| compound | symmetry | system | theory | remark | calculated E$_{gap}$ [eV] |
|---|---|---|---|---|---|
| NaFeF3 | Cmcm | no spin | r2SCAN | - | 1.81 |
| Mn$_{2}$O$_{7}$Ta$_{2}$ | Fd$\bar{3}$m | - | PBEsol | not the ground state | 1.13 |
| InGaAsSb | Pmm2 | +2.4% biaxial strain in the (100) plane, other dimensions held | WC | - | 0.00 |
| BiLa$_{2}$O$_{6}$Ti | R3 | at a pressure of 2 GPa | PBE+U | - | 0.36 |